formula  symmetry  method  total magnetic moment per atom [μB per atom]
Ac5InTe4  I4/m, no. 87  r²SCAN+rVV10  0.00
Mg2Hg2Te3I2  P-3m1  r²SCAN+rVV10  0.00
Cd2InSn  P4/mmm, no. 123  DFT (r2SCAN)  0.00
La3YGa4O12  R3c, no. 161  DFT (r2SCAN)  0.00